Simulation summary

When O interstitial near the amorphous Al2O3/amorphous InGaZn4O7 interface (0.7 Å into the amorphous Al2O3 from interface 1, bonded to 1 Al + 3 Zn at charge +1, bonded to 1 Al + 1 Ga + 1 Zn at charge -2) is calculated with TASK (remark: one site in one model; one charge is only metastable; the glass itself may hold the carrier; the defect moves or rebonds away from this site; not converged with the cell's size; the same calculation in HSE06 missed its lab check), the (0/-1) charge transition level above the VBM of amorphous InGaZn4O7 is -0.14 eV. We ran HISS on substitutional magnesium (Mg_Hf) near the interface in an amorphous HfO2-on-InGaZn4O7 stack, both layers amorphous (within a-HfO2, 0.7 Å beyond interface 1, first shell of 5 O) (remark: one site in one model; a metastable level in HSE06; involves a charge at which the stack's own anions bond to each other; not converged with the cell's size; the same calculation in HSE06 missed its lab check) and found that its (+2/+1) charge transition level above the VBM of amorphous InGaZn4O7 is 2.36 eV.